crystal	system	method	remark	result
clean alpha-Al₂O₃ (11̄02)	ordered monolayer of the sulfonic acid C12H26O3S (R-SO3H → RSO3* + H*, R = dodecyl, H* on a surface anion)	r2SCAN+rVV10 on rev-vdW-DF2 geometries	this kind of calculation missed its lab check	energetically most favourable coverage on a per-molecule basis, of 2.74 and 4.11 4.11 molecules/nm²
clean copper (100) surface	ordered monolayer of the carboxylic acid C12H22O2 (R-COOH → RCOO* + ½ H2, R = undec-10-enyl)	BEEF-vdW on rev-vdW-DF2 geometries	this kind of calculation missed its lab check	surface coverage that minimizes the energy per molecule (out of 3.94, 4.51 and 5.26) 4.51 molecules/nm²
bare wurtzite ZnO(101̄0)	ordered monolayer of the thiol C11H25NS (R-SH → RS* + H*, R = 11-aminoundecyl, H* on a surface anion)	BEEF-vdW on rev-vdW-DF2 geometries	this kind of calculation missed its lab check	surface coverage that minimizes the energy per molecule (out of 2.98, 3.98 and 4.47) 2.98 molecules/nm²
clean ruthenium (101̄0) surface	ordered monolayer of the phosphonic acid C4H11O3P (R-PO(OH)2 → RPO3H* + ½ H2, R = butyl)	BEEF-vdW on rev-vdW-DF2 geometries	this kind of calculation missed its lab check	energetically most favourable coverage on a per-molecule basis, of 3.49 and 4.36 4.36 molecules/nm²
unmodified MgO (100) surface	ordered monolayer of the carboxylic acid C5H10O2 (R-COOH → RCOO* + H*, R = butyl, H* on a surface anion)	r2SCAN+rVV10 on rev-vdW-DF2 geometries	this kind of calculation missed its lab check	surface coverage that minimizes the energy per molecule (out of 3.25, 3.79 and 4.55) 4.55 molecules/nm²
clean rutile SnO₂ (110) surface	ordered monolayer of the thiol C12H10S (R-SH → RS* + H*, R = biphenyl-4-yl, H* on a surface anion)	r2SCAN+rVV10 on rev-vdW-DF2 geometries	this kind of calculation missed its lab check; sensitive to the slab's thickness	surface coverage that minimizes the energy per molecule (out of 2.33, 3.11 and 4.66) 2.33 molecules/nm²
clean cobalt (0001) surface	ordered monolayer of the phosphonic acid C12H24F3O3P (R-PO(OH)2 → RPO3H* + ½ H2, R = 12,12,12-trifluorododecyl)	rev-vdW-DF2	this kind of calculation missed its lab check	surface coverage that minimizes the energy per molecule (out of 3.17, 3.81 and 4.76) 4.76 molecules/nm²
bare tetragonal SrTiO3(001), TiO2-ended	ordered monolayer of the thiol C6H6S (R-SH → RS* + H*, R = phenyl, H* on a surface anion)	r2SCAN+rVV10 on rev-vdW-DF2 geometries	this kind of calculation missed its lab check; at one density or more, not every molecule is bonded to the surface; at one density or more, protons moved, so the layer isn't quite the equation's product	surface coverage that minimizes the energy per molecule (out of 2.2, 3.3 and 4.95) 2.20 molecules/nm²
unmodified GaN (101̄0) surface	ordered monolayer of the carboxylic acid C7H5F9O2 (R-COOH → RCOO* + H*, R = 1H,1H,2H,2H-perfluorohexyl, H* on a surface anion)	rev-vdW-DF2	this kind of calculation missed its lab check	surface coverage that minimizes the energy per molecule (out of 2.03, 2.43 and 3.04) 2.03 molecules/nm²
unmodified ZrN (100) surface	ordered monolayer of the phosphonic acid C8H19O3P (R-PO(OH)2 → RPO3H* + ½ H2, R = octyl)	optB88-vdW on rev-vdW-DF2 geometries	this kind of calculation missed its lab check	surface coverage that minimizes the energy per molecule (out of 3.18, 3.82 and 4.77) 4.77 molecules/nm²
clean rutile GeO₂ (110) surface	ordered monolayer of the sulfonic acid C8H18O3S (R-SO3H → RSO3* + H*, R = octyl, H* on a surface anion)	optB88-vdW on rev-vdW-DF2 geometries	this kind of calculation missed its lab check; sensitive to the slab's thickness; at one density or more, not every molecule is bonded to the surface	surface coverage that minimizes the energy per molecule (out of 2.8, 3.74 and 4.2) 2.80 molecules/nm²
unmodified NiAl (110) surface	ordered monolayer of the alkyne C20H38 (R-C≡CH → RCC* + ½ H2, R = octadecyl)	rev-vdW-DF2	this kind of calculation missed its lab check	energetically most favourable coverage on a per-molecule basis, of 3.46 and 4.33 4.33 molecules/nm²
clean gold (111) surface	ordered monolayer of the sulfonic acid C6H6O3S (R-SO3H → RSO3* + ½ H2, R = phenyl)	r2SCAN+rVV10 on rev-vdW-DF2 geometries	this kind of calculation missed its lab check; without the herringbone reconstruction	surface coverage that minimizes the energy per molecule (out of 3.43, 3.92 and 4.58) 4.58 molecules/nm²
Si(111), with one OH on each top Si atom	ordered monolayer of the silanetriol C4H12O3Si (O-H* + R-Si(OH)3 → O-Si(OH)2R* + H2O, R = butyl)	rev-vdW-DF2	this kind of calculation missed its lab check; the silanes aren't cross-linked	energetically most favourable coverage on a per-molecule basis, of 3.13 and 3.91 3.13 molecules/nm²
unmodified TiN (100) surface	ordered monolayer of the sulfonic acid C4H10O3S (R-SO3H → RSO3* + ½ H2, R = butyl)	optB88-vdW on rev-vdW-DF2 geometries	this kind of calculation missed its lab check	surface coverage that minimizes the energy per molecule (out of 3.2, 3.74 and 4.48) 3.20 molecules/nm²
clean aluminum (111) surface	ordered monolayer of the phosphonic acid C6H7O3P (R-PO(OH)2 → RPO3H* + ½ H2, R = phenyl)	optB88-vdW on rev-vdW-DF2 geometries	this kind of calculation missed its lab check	surface coverage that minimizes the energy per molecule (out of 3.63, 4.15 and 4.84) 3.63 molecules/nm²
unmodified ZrO₂(1̄11) in the monoclinic phase	ordered monolayer of the phosphonic acid C11H23O3P (R-PO(OH)2 → RPO3H* + H*, R = undec-10-enyl, H* on a surface anion)	BEEF-vdW on rev-vdW-DF2 geometries	this kind of calculation missed its lab check; at one density or more, a proton has passed between the heads, so the equation gives their average form; at one density or more, protons moved, so the layer isn't quite the equation's product	energetically most favourable coverage on a per-molecule basis, of 2.25 and 4.51 2.25 molecules/nm²
adsorbate-free θ-phase TaN(0001) with Ta as the top layer	ordered monolayer of the carboxylic acid C19H38O2 (R-COOH → RCOO* + ½ H2, R = octadecyl)	rev-vdW-DF2	this kind of calculation missed its lab check; at one density or more, a carboxylate has bent over, and binds through its carbon too; at one density or more, a packing with broken molecules is lower, so the layer may not last	surface coverage that minimizes the energy per molecule (out of 3.84, 4.48 and 5.38) 3.84 molecules/nm²
bare Ag(111)	ordered monolayer of the phosphonic acid C11H25O4P (R-PO(OH)2 → RPO3H* + ½ H2, R = 11-hydroxyundecyl)	r2SCAN+rVV10 on rev-vdW-DF2 geometries	this kind of calculation missed its lab check	surface coverage that minimizes the energy per molecule (out of 3.47, 3.97 and 4.63) 3.97 molecules/nm²
bare hexagonal La2O3(0001)	ordered monolayer of the phosphonic acid C12H27O3P (R-PO(OH)2 → RPO3H* + H*, R = dodecyl, H* on a surface anion)	optB88-vdW on rev-vdW-DF2 geometries	this kind of calculation missed its lab check; at one density or more, protons moved, so the layer isn't quite the equation's product; at one density or more, includes a rearrangement of the surface	surface coverage that minimizes the energy per molecule (out of 2.99, 3.74 and 4.99) 2.99 molecules/nm²
clean tantalum (110) surface	ordered monolayer of the carboxylic acid C13H10O2 (R-COOH → RCOO* + ½ H2, R = biphenyl-4-yl)	r2SCAN+rVV10 on rev-vdW-DF2 geometries	this kind of calculation missed its lab check; at one density or more, a carboxylate has bent over, and binds through its carbon too	surface coverage that minimizes the energy per molecule (out of 3.72, 4.35 and 5.21) 3.72 molecules/nm²
unmodified RuAl (110) surface	ordered monolayer of the carboxylic acid C13H26O2 (R-COOH → RCOO* + ½ H2, R = dodecyl)	rev-vdW-DF2	this kind of calculation missed its lab check; r2SCAN+rVV10's magnetism here may be an artefact	surface coverage that minimizes the energy per molecule (out of 3.19, 3.99 and 5.32) 5.32 molecules/nm²
unmodified Cu₂O (111) surface	ordered monolayer of the carboxylic acid C8H8O2 (R-COOH → RCOO* + H*, R = benzyl, H* on a surface anion)	rev-vdW-DF2	this kind of calculation missed its lab check; a non-stoichiometric surface may be more stable; at one density or more, not every molecule is bonded to the surface; at one density or more, protons moved, so the layer isn't quite the equation's product; at one density or more, includes a rearrangement of the surface	energetically most favourable coverage on a per-molecule basis, of 3.23 and 4.84 3.23 molecules/nm²
clean rhenium (0001) surface	ordered monolayer of the carboxylic acid C9H18O2 (R-COOH → RCOO* + ½ H2, R = octyl)	BEEF-vdW on rev-vdW-DF2 geometries	this kind of calculation missed its lab check	surface coverage that minimizes the energy per molecule (out of 3.81, 4.36 and 5.08) 4.36 molecules/nm²
clean nickel (111) surface	ordered monolayer of the thiol C10H5F17S (R-SH → RS* + ½ H2, R = 1H,1H,2H,2H-perfluorodecyl)	r2SCAN+rVV10 on rev-vdW-DF2 geometries	this kind of calculation missed its lab check	surface coverage that minimizes the energy per molecule (out of 2.4, 2.75 and 3.21) 3.21 molecules/nm²
clean tungsten (110) surface	ordered monolayer of the alcohol C10H5F17O (R-OH → RO* + ½ H2, R = 1H,1H,2H,2H-perfluorodecyl)	BEEF-vdW on rev-vdW-DF2 geometries	this kind of calculation missed its lab check	surface coverage that minimizes the energy per molecule (out of 2.36, 2.83 and 3.54) 2.83 molecules/nm²
bare Pd(111)	ordered monolayer of the phosphonic acid C18H39O3P (R-PO(OH)2 → RPO3H* + ½ H2, R = octadecyl)	BEEF-vdW on rev-vdW-DF2 geometries	this kind of calculation missed its lab check; r2SCAN+rVV10's magnetism here may be an artefact; at one density or more, without spin, though the layer may be magnetic	surface coverage that minimizes the energy per molecule (out of 3.81, 4.36 and 5.09) 3.81 molecules/nm²
bare CoSi2(111), ending in a Si-Co-Si trilayer	ordered monolayer of the amine C10H6F17N (R-NH2 → RNH2*, R = 1H,1H,2H,2H-perfluorodecyl)	BEEF-vdW on rev-vdW-DF2 geometries	this kind of calculation missed its lab check	surface coverage that minimizes the energy per molecule (out of 2.34, 2.73 and 3.28) 2.34 molecules/nm²
clean platinum (111) surface	ordered monolayer of the carboxylic acid C11H5F17O2 (R-COOH → RCOO* + ½ H2, R = 1H,1H,2H,2H-perfluorodecyl)	optB88-vdW on rev-vdW-DF2 geometries	this kind of calculation missed its lab check	surface coverage that minimizes the energy per molecule (out of 2.5, 3 and 3.75) 3.00 molecules/nm²
bare Rh(111)	ordered monolayer of the amine C4H11N (R-NH2 → RNH2*, R = butyl)	r2SCAN+rVV10 on rev-vdW-DF2 geometries	this kind of calculation missed its lab check	surface coverage that minimizes the energy per molecule (out of 4.02, 4.6 and 5.36) 4.02 molecules/nm²
bare Mo(110)	ordered monolayer of the alcohol C8H18O (R-OH → RO* + ½ H2, R = octyl)	optB88-vdW on rev-vdW-DF2 geometries	this kind of calculation missed its lab check	surface coverage that minimizes the energy per molecule (out of 3.58, 4.09 and 4.77) 3.58 molecules/nm²
bare WC(0001), ending in W	ordered monolayer of the phosphonic acid C12H27O3P (R-PO(OH)2 → RPO3H* + ½ H2, R = dodecyl)	BEEF-vdW on rev-vdW-DF2 geometries	this kind of calculation missed its lab check	surface coverage that minimizes the energy per molecule (out of 3.42, 3.9 and 4.55) 4.55 molecules/nm²